DFT results

Fe2Pt3Pd2 (C2/m), on the lattice of Fe2Pt3Ni2; DFT-r2SCAN; net moment 1.12 μB/atom
tetragonal AgBGaLiO4 (I-4, no. 82); DFT-PBEsol; hole mass (harmonic mean over directions) 1.439 m_e
Pt2CuAl (P2/m), +2% uniaxial strain along [001], other dimensions held; EAM (force field) (remark: doubtful: it relaxed to a cell whose proportions differ from the given one's by over 8%); energy relative to the unstrained cell 5.226 meV/atom; uniaxial stress, positive in tension 5.851 GPa
monoclinic S4Sn3Te4Zr (C2, no. 5); MACE-MPA-0 (machine-learned potential); lowest optical phonon at the zone centre (negative if imaginary) 37.00 cm⁻¹